Simulation summary

When RhPd2Be3 (space group P-3m1) is calculated with r2SCAN, the intermediate-to-maximum principal plasma frequency ratio is 1, the integrated solar absorptance A_sol of an optically flat surface is 41 %, the luminous transmittance in daylight (10 nm film) is 26 %, the −ε1/ε2 at 633 nm is 0.14, the reflectance at 633 nm is 57 % and the 633 nm reflectivity contrast between light polarizations is 0 points.

We ran r2SCAN on Ca4In3Ge4 (space group C2/m) and found that its intermediate-to-maximum principal plasma frequency ratio is 0.91, its integrated solar absorptance A_sol of an optically flat surface is 46 %, its luminous transmittance in daylight (200 nm film) is 0.00 %, its −ε1/ε2 at 555 nm is 0.00, its reflectance at 555 nm is 52 % and its 555 nm reflectivity contrast between light polarizations is 21 points.

We ran r2SCAN on Sc2Mo (space group P4/nmm) and found that its intermediate-to-maximum principal plasma frequency ratio is 1, its integrated solar absorptance A_sol of an optically flat surface is 42 %, its luminous transmittance in daylight (10 nm film) is 26 %, its −ε1/ε2 at 633 nm is 0.00, its reflectance at 633 nm is 51 % and its 633 nm reflectivity contrast between light polarizations is 6 points.

We ran r2SCAN on Ti3BiTe (space group P21/m) and found that its intermediate-to-maximum principal plasma frequency ratio is 0.95, its integrated solar absorptance A_sol of an optically flat surface is 50 %, its luminous transmittance in daylight (10 nm film) is 31 %, its −ε1/ε2 at 633 nm is 0.00, its reflectance at 633 nm is 48 % and its 633 nm reflectivity contrast between light polarizations is 6 points.

When MnCoGa (space group P3m1) is calculated with r2SCAN, the intermediate-to-maximum principal plasma frequency ratio is 1, the integrated solar absorptance A_sol of an optically flat surface is 47 %, the luminous transmittance in daylight (10 nm film) is 22 %, the −ε1/ε2 at 633 nm is 0.00, the reflectance at 633 nm is 51 % and the 633 nm reflectivity contrast between light polarizations is 1 points.

When TiTaSi (space group Fddd) is calculated with r2SCAN, the intermediate-to-maximum principal plasma frequency ratio is 0.84, the integrated solar absorptance A_sol of an optically flat surface is 45 %, the luminous transmittance in daylight (200 nm film) is 0.00 %, the −ε1/ε2 at 555 nm is 0.00, the reflectance at 555 nm is 52 % and the 555 nm reflectivity contrast between light polarizations is 5 points.

When Nd6Zn5 (space group Immm) is calculated with r2SCAN, the intermediate-to-maximum principal plasma frequency ratio is 0.98, the integrated solar absorptance A_sol of an optically flat surface is 42 %, the luminous transmittance in daylight (10 nm film) is 24 %, the −ε1/ε2 at 633 nm is 0.01, the reflectance at 633 nm is 55 % and the 633 nm reflectivity contrast between light polarizations is 1 points.

When hexagonal YSi2 is calculated with r2SCAN, the intermediate-to-maximum principal plasma frequency ratio is 1, the integrated solar absorptance A_sol of an optically flat surface is 30 %, the −ε1/ε2 at 1064 nm is 0.30, the reflectance at 1064 nm is 67 % and the 1064 nm reflectivity contrast between light polarizations is 17 points.